DFT results

r²SCAN+rVV10 gives an isolated sheet of ordered Sb2Se1.5Te1.5 in Cm (3 layers) a computed lowest direct band-gap energy E_dir of 0.281 eV.
rSCAN predicts that O6Se2Si in P21/c has a computed lowest direct band-gap energy E_dir of 4.848 eV.
Measurements on N4Sn3 (γ, spinel, Fd-3m) find a band gap of 1.55 eV. HSE06@PBE predicts that beta-N4Sn3 has a computed lowest direct band-gap energy E_dir of 1.299 eV.
HSE06@PBE gives SbPbAsO6 in P312 a computed lowest direct band-gap energy E_dir of 3.827 eV.
DFT-HSE06 gives a (11-20) slab of gallium aluminum arsenide (Ga2AlAs3) in P3m1 (8.1 Å film) a computed lowest direct band-gap energy E_dir of 2.056 eV.
HSE06@PBE predicts that a (10-10)-oriented film of aluminum arsenide (AlAs) (about 14 Å thick, with N for the outermost As) has a computed lowest direct band-gap energy E_dir of 1.705 eV.